We ran BLYP on orthorhombic intermetallic Sc₃Hf₂AlRh₆ in Immm, no. 71 (remark: doubtful: it includes the strain energy of another functional's geometry) and found that its ScHfRh₂–ScAlRh₂ mixing energy (Fm3̄m endmembers as reference) is 13.50 meV atom⁻¹.